First-principles data

DFT (r2SCAN) predicts that Ag5MgSbO6 [P-31c, no. 163] has a ⟨q_Bader⟩(Ag) of 0.53 e, a ⟨q_Bader⟩(Mg) of 1.77 e, a ⟨q_Bader⟩(Sb) of 2.99 e and a ⟨q_Bader⟩(O) of -1.23 e.

DFT (r2SCAN) predicts that Cs2Mo15S19 [R-3c, no. 167] has a plasma energy ħω_p of 0.64 eV, an rms Fermi velocity ⟨v_F²⟩^(1/2) of 0.91 ×10⁵ m/s, an electrical resistivity times electron MFP of 120 ×10⁻¹⁶ Ω m², an ω_p,min of 0.58 eV, a highest plasma frequency ω_p in any direction of 0.67 eV and a ρ_0λ along the best axis of 115 ×10⁻¹⁶ Ω m².

r²SCAN+rVV10 predicts that SrCoSb2 [P21/m] has an orbital-resolved DOS at E_F for Sr 4d (eV⁻¹ per Sr atom) of 0.27, an orbital-resolved DOS at E_F for Co 3d (eV⁻¹ per Co atom) of 0.55, an orbital-resolved DOS at E_F for Sb 5s (eV⁻¹ per Sb atom) of 0.007 and an orbital-resolved DOS at E_F for Sb 5p (eV⁻¹ per Sb atom) of 0.25.

DFT (r2SCAN) gives La2C2Cl [C2/c, no. 15] a g(E_F) of 0.25 per eV per atom.

DFT (r2SCAN) predicts that Li2SrNpSe4 [P2/m] has a net magnetic moment μ of 0.0 μB/atom.

r²SCAN+U predicts that NaWF5 [C2/c, no. 15] has an energy above the ground-state hull of 2 meV atom⁻¹ and a theoretical density of 4.65 g/cm^3.

r²SCAN+U predicts that K3Mn4F12 [Im-3m, no. 229] has a volume per atom of 15 A^3/atom.

DFT (r2SCAN) predicts that LaPt3Sn [I4mm] has an unscreened free-carrier plasma energy ħω_p of 3.80 eV, a lowest unscreened intraband plasma energy over electric-field directions of 3.70 eV, a lowest volume plasmon energy E_p of 11.90 eV, a −Re(ε)/Im(ε) at a wavelength of 633 nm of 0.02, a solar absorptivity of the opaque material of 43 % and a light transmittance τ_v of a 10 nm layer of 25 %.

r²SCAN+U+rVV10 predicts that Fe2HBr8 [C2/m, no. 12] has a ⟨q_Bader⟩(Fe) of 1.39 e, a ⟨q_Bader⟩(H) of 0.28 e and a ⟨q_Bader⟩(Br) of -0.38 e.

DFT (r2SCAN) predicts that Ti6NbAl5 [Cmmm, no. 65] has a magnetisation μ_0M of 0.037 T and a spin polarization of the density of states at the Fermi level of 19 %.

DFT (r2SCAN) gives La2CuGa3 [Fmmm] a color coordinate L* of 73, an a* value of -2, a color parameter b* of 0.00 and a CIE 1976 a,b chroma of 2.

DFT (r2SCAN) predicts that ScNi3Ge2 [P63/mmc, no. 194] has a size of the Ge NMR quadrupolar coupling C_Q of 24.7 MHz and a highest ν_NQR(Ge) of 4.11 MHz.

hybrid DFT (HSE06) predicts that NaAgZn2Cl6 [C2/c, no. 15] has a calculated smallest direct band-gap energy E_g,dir of 4.26 eV and a calculated band gap in the presence of spin-orbit coupling of 4.14 eV.

DFT (r2SCAN) predicts that BaBi2Al4O12 [I4/m, no. 87] has a V_zz at the Ba nucleus of 15.2 ×10²¹ V/m², an EFG asymmetry (Ba) of 0.00, a size of the Ba NMR quadrupolar coupling C_Q of 86.8 MHz, a highest ν_NQR(Ba) of 43.4 MHz, a V_zz at the Bi nucleus of 14.1 ×10²¹ V/m² and an EFG asymmetry (Bi) of 0.70.

DFT (r2SCAN) predicts that Ba7Au4Zn [Cm] has an orbital-resolved DOS at E_F for Ba 5d (eV⁻¹ per Ba atom) of 0.76, an orbital-resolved DOS at E_F for Au 5d (eV⁻¹ per Au atom) of 0.023 and an orbital-resolved DOS at E_F for Zn 3d (eV⁻¹ per Zn atom) of 0.004.

DFT (r2SCAN) gives Mg8CuIn2 [Immm, no. 71] an unscreened free-carrier plasma energy ħω_p of 5.52 eV, a lowest unscreened intraband plasma energy over electric-field directions of 5.35 eV, a lowest volume plasmon energy E_p of 11.42 eV, a −Re(ε)/Im(ε) at a wavelength of 633 nm of 0.87, a solar absorptivity of the opaque material of 24 % and a light transmittance τ_v of a 10 nm layer of 13 %.